First-principles data

tetragonal HfS₂ (hafnium(IV) sulfide) (I4̄2d), (110) face, slab thickness = 7.8 Å by r²SCAN (remark: doubtful: the cells may differ in a second way, such as a distortion that only some of them made, so their differences needn't come from the stated change) => theoretical minimum direct band gap 2.193 eV
perovskite BaZrS3 (Pnma), (001) surface, 10.5 Å film by HSE06 (remark: doubtful: a label or description may not fit the structure that was computed) => theoretical minimum direct band gap 1.835 eV [experimental value: bulk BaZrS3 (perovskite, Pnma): band gap 1.73 eV (direct, UV-Vis and photoluminescence)]